First-principles data

crystal	system	functional	remark	result
a-SiO₂ with a free-OH surface coverage of 1.4 groups/nm²	etch step (*O)3Si(OH) + HF(g) + H2O(g) → (*O)2SiF(OH) + *OH + H2O(g) (HF breaking the Si-O back bond, with H2O as the proton's relay), reacting Si initially has O nearest neighbors at 1.62, 1.63, 1.65 and 1.66 Å and loses its bond to the one at 1.66 Å, 1.45 nm² cell	transition-state theory on HSE06-D3(BJ)//r²SCAN+rVV10 with a ωB97M-V cluster correction	r2SCAN+rVV10 missed its lab check on barriers; one patch of a glass that a learned potential made; one site of one small amorphous model; the surface is metastable, as it has a lower form	decadic logarithm of the barrier-crossing rate constant in s⁻¹ from the adsorbed state at 25 °C 0.9; decadic logarithm of the barrier-crossing rate constant in s⁻¹ from the adsorbed state at 250 °C 5.6; decadic logarithm of the barrier-crossing rate constant in s⁻¹ from the adsorbed state at 600 °C 8.0
H-terminated Si(100)-(2×1) (one H per dimer atom)	etch step (*Si)SiI3 → *SiI + SiI2(g) (SiI2 leaving; once the site has reacted with 2 HI), in-plane cell area of 1.18 nm²	transition-state theory on RPBE//r²SCAN+rVV10	r2SCAN+rVV10 missed its lab check on barriers	log₁₀ k at 25 °C (barrier crossing, k in s⁻¹) -5.8; log₁₀ k at 250 °C (barrier crossing, k in s⁻¹) 2.4; log₁₀ k at 600 °C (barrier crossing, k in s⁻¹) 6.7
(111) surface of germanium with one H atop every top-layer Ge atom	etch step (*Ge)2GeI2 → the surface without it + GeI2(g) (GeI2 leaving; once the site has reacted with 1 HI), cell area 1.25 nm²	transition-state theory on RPBE//r²SCAN+rVV10	r2SCAN+rVV10 missed its lab check on barriers; the products lie above the transition state; the saddle may be that of another motion	log10 k for crossing the barrier at 25 °C (k in s⁻¹) 2.7; log10 k for crossing the barrier at 250 °C (k in s⁻¹) 7.6; log10 k for crossing the barrier at 600 °C (k in s⁻¹) 10.2